First-principles data

- rock-salt LaSe [Fm-3m]: MACE-MPA-0 (a learned potential that was trained on PBE), at its own relaxed structure and not DFT's formation energy -2.0 eV/atom; vs measured: formation enthalpy = -405 kJ/mol, or -2.099 eV/atom (cubic, 298 K)
- orthorhombic caesium thiocyanate [Pnma]: r²SCAN0 calculated band gap 6.5 eV